First-principles data

compound, space group, system, theory, remark, result
PtCoO2, R-3m, "substitutional Cu on the Co site, doped with 25% copper", GGA-PBE, -, electronic density of states near the Fermi level (within about 0.4 eV) 0.446 states/eV per atom; spin polarization near the Fermi level -20.19 %; largest local magnetic moment (spin contribution) 0.647 μB
Ti2HgSn, -, "(110) film, about 7 Å thick ({101} on the underlying tetragonal axes), with Pb for the outermost Hg", GGA-PBEsol, -, nearest-neighbor distance averaged over all atoms 2.844 Å; height difference Δz between the highest and lowest atoms 5.550 Å; minimum distance d_min from a substitution site to any atom in the rest of the slab 2.947 Å
Na4BaSrCd2Sb4, Pm, -, HSE, doubtful: it includes the strain energy of another functional's geometry, Na2SrCdSb2–Na2BaCdSb2 mixing energy (Pmc21 endmembers as reference) 1.371 meV per atom
Ta3CoW2Mo3, R3, -, MACE-MPA-0 (machine-learned potential), -, VRH shear modulus G 90.03 GPa; modulus of elasticity (Hill average) 242.3 GPa; max. Γ phonon freq. (computed cell) 206.2 cm-1; TaWMo–TaCoMo mixing energy (P3m1 endmembers as reference) 25.00 meV per atom